Q: What does DFT-r2SCAN give for WTiP₂ (Imm2)?
A: The real part of the dielectric constant at a wavelength of 633 nm is 13 and the imaginary part of the dielectric constant at a wavelength of 633 nm is 23.

Q: What does r²SCAN+rVV10 give for BaCaTe2 (P63/mmc)?
A: The effective hole mass parallel to the ab plane is 1.1 mₑ and the effective mass of holes in the c direction is 0.18 mₑ.